Computed values

Crystal & Symmetry & Functional & Total magnetic moment per atom [μ_B/atom] \\
\hline
Ba$_{4}$SrMg & P4/mmm & r²SCAN & 0.1 \\
Rb$_{12}$KO$_{7}$ & R$\bar{3}$ & r2SCAN+rVV10 & 0.1 \\
Ti$_{4}$TaPt$_{5}$ & P4/mmm & r²SCAN & 0.0 \\
Zr4Fe7Ge6 & Im-3m & r²SCAN & 0.0 \\
ScCo$_{4}$In & F$\bar{4}$3m & r²SCAN & 1.1 \\
Pu2N2Te & I4/mmm & r²SCAN & 1.6 \\
Ruddlesden–Popper Na$_{2}$Gd$_{2}$Ti$_{3}$O$_{10}$ & - & r²SCAN & 0.0 \\
CuMoO$_{4}$ & P2/c & r2SCAN+U & 0.0 \\
KBa$_{4}$F$_{10}$ & I4/m & r²SCAN & 0.1 \\
Sc8Ru2Zn & Imm2 & r²SCAN & 0.0 \\
C$_{28}$H$_{24}$Cl$_{2}$CuN$_{16}$O$_{8}$ & P$\bar{1}$ & r2SCAN+rVV10 & 0.0 \\
MnBC5O5Cl2 & Fdd2 & r2SCAN+U+rVV10 & 0.0 \\
PaUO$_{4}$ & I4$_{1}$/amd & r2SCAN+U & 0.5 \\
CoTa$_{2}$S$_{6}$ & C2/m & r2SCAN+rVV10 & 0.0 \\
Cr4RhIr & F-43m & r²SCAN & 0.0 \\
Mg$_{3}$MnO$_{4}$ & Cmmm & r2SCAN+U & 0.0 \\